Computed values

At the the mean of r2SCAN and BEEF-vdW level, chemisorbed O on 1 ML Pt/Ru(0001) after dosing 1000 L of O2 at 250 K shows an adsorption energy of the last O atoms of -0.368 eV and a mean O adsorption energy of -0.309 eV.
At the a tunnelling model on HSE06 + SOC level, the In-doped a-Ti0.33Si0.67/Si contact (sample 2, dopant on Si site 1 in plane 4, with 4 Si neighbors) shows a log10 of the contact resistivity in Ω cm² of -9.23.
According to a tunnelling model on HSE06 + SOC, Se for Si in plane 1 (site 3, with 4 Ti and 2 Si as neighbours) at a contact of amorphous Ti0.50Si0.50 on Si, sample 14 has a log10 of the contact resistivity in Ω cm² of -9.18.
According to PET-MAD (a learned potential, unrelaxed), Se for Ge in the film (site 34, with 7 Ti and 1 Ge as neighbours) at a contact of amorphous Ti0.50(Si,Ge)0.50 on Si0.5Ge0.5, wide sample 10 has a segregation energy from the bulk of -2.20 eV.
According to a tunnelling model on HSE06 + SOC, the As-doped a-Ti0.50Si0.50/Si contact (sample 14, dopant on Si site 4 in plane 4, with 4 Si neighbors) has a log10 of the contact resistivity in Ω cm² of -9.45.
According to PET-MAD (a learned potential, unrelaxed), substitutional Sb on Si site 3 (2 Ti and 4 Si neighbors) in the film of the amorphous Ti0.33Si0.67/Si contact (sample 3) has a segregation energy from the bulk of 0.384 eV.
At the r2SCAN level, the Mo Σ13(320) GB with substitutional S at both the large-volume site and the small-volume site shows a segregation energy per defect of -2.17 eV, a boundary energy of 0.0208 J/m², an excess volume of 1.07 Å and a specific resistance of 1.153 fΩ m².
According to PET-MAD (a learned potential), a 3-fold supercell of the copper Σ3(111) grain boundary containing an open-site vacancy and interstitial oxygen at position 1 has a segregation energy per defect of -0.428 eV, a boundary energy of 0.341 J/m² and an excess volume of 1.08 Å.
At the ωB97M-V (Psi4) level, the insertion of AlCl into the H3Si–OH bond shows a binding energy of the complex of 29.89 kJ/mol, an insertion barrier of 47.18 kJ/mol and a reaction energy of -105.72 kJ/mol.
According to PET-MAD (a learned potential, unrelaxed), the Si-site Sn impurity in the amorphous overlayer of Ti0.33(Si,Ge)0.67/Si0.5Ge0.5 contact sample #3 (site #10, neighbors Ti ×5, Ge ×2, Si ×2) has a segregation energy from the bulk of 1.09 eV.
At the CCSD(T) (PySCF, basis: jun-cc-pV(T+d)Z) level, the insertion of Al(OH) into the H3Si–SiH3 bond shows an insertion barrier of 146.25 kJ/mol, a reaction energy of -61.99 kJ/mol and a singlet-triplet gap of the attacker of 290.40 kJ/mol.
At the PET-MAD (a learned potential) level, the Pt hop across Si-O-Si unit no. 2 (123°), along Si(IV)-O-Si(IV), in SiO2 glass (model A) shows an energy change in the hop of 0.398 eV and a migration barrier of 0.398 eV.
At the r2SCAN level, substitutional Ga on Ge site 4, coordinated by 2 Ti, 1 Ge and 2 Si, in atomic layer 1 of the Si0.5Ge0.5/amorphous Ti0.33(Si,Ge)0.67 interface (sample 4) shows a volume added by the dopant of -0.144 Å³, an energy left once the dopant is taken out of 0.00099 eV and a volume change left once the dopant is taken out, in size of 0.24 Å³.
At the a tunnelling model on HSE06 (VASP, unrelaxed) level, the phosphorus dopant occupying germanium site 6, surrounded by 7 Ti, 1 Ge and 1 Si, in the film of an a-Ti0.50(Si,Ge)0.50-on-Si0.5Ge0.5 contact (sample 4) shows a log10 of the contact resistivity in Ω cm² of -8.75.
According to HSE06 (CP2K, on relaxed structures), phosphorus diffusing along the Si²⁺–O–Si⁴⁺ bridge (across site 29, ∠Si–O–Si = 160°) in Si(001)/SiO2 interface model B with net charge +1 has an energy change in the hop of 0.542 eV and a migration barrier of 1.51 eV.
At the PET-MAD (a learned potential, unrelaxed) level, As for Si in plane 1 (site 3, with 1 Ti, 1 Ge and 2 Si as neighbours) at a contact of amorphous Ti0.50(Si,Ge)0.50 on Si0.5Ge0.5, sample 1 shows a segregation energy from the bulk of -0.697 eV.
At the PET-MAD (a learned potential) level, a (10-11) grain boundary in Ru with C in hole 3 shows a segregation energy per defect of -0.456 eV, a boundary energy of -0.155 J/m² and an excess volume of 0.436 Å.
At the LDA (SIESTA, unrelaxed, basis: double-ζ polarised) level, a (10-13) grain boundary in ruthenium doped substitutionally with sulfur at the site of large local atomic volume shows a specific resistance of 0.5115 fΩ m².
At the kinetic Monte Carlo on PET-MAD (a learned potential) level, chemisorbed O on 1 ML Pd/Ru(0001) after dosing 1000 L of O2 at 450 K shows an oxygen coverage of 0.44 ML.
At the PET-MAD (a learned potential, unrelaxed) level, substitutional S on Ge site 3, coordinated by 2 Ti, 2 Ge and 2 Si, in atomic layer 1 of the Si0.5Ge0.5/amorphous Ti0.50(Si,Ge)0.50 interface (sample 9) shows a segregation energy from the bulk of -1.10 eV.
At the MP2 (Psi4) level, the insertion reaction SiFCl + H3SiH2Si–Cl → H3SiH2Si–SiFCl–Cl shows a binding energy of the complex of 17.91 kJ/mol, an insertion barrier of 36.92 kJ/mol and a reaction energy of -163.30 kJ/mol.
At the r2SCAN (VASP, on a learned potential's structure) level, an atom of oxygen moving along Si(0)–Si(II)–O at the model B (001) Si–SiO2 interface (entry 35, 2.42 Å Si–Si bond, 145° Si–O–Si angle) strained by +2.0% shows an energy change in the hop of 6.16 eV and a migration barrier of 6.30 eV.
At the PET-MAD (a learned potential) level, B hopping along Si³⁺-O-Si⁴⁺ at a Si(001)/SiO2 interface, model B (across 1: Si-O-Si 123°) with charge +1 shows a formation energy relative to the atom in crystalline Si and a host with the same charge of 2.86 eV and an energy change in the hop of -0.939 eV.
At the PET-MAD (a learned potential) level, a (10-11) grain boundary in Ru with O in hole 2 and O in hole 3 shows a segregation energy per defect of -1.67 eV, a boundary energy of -3.66 J/m² and an excess volume of 1.37 Å.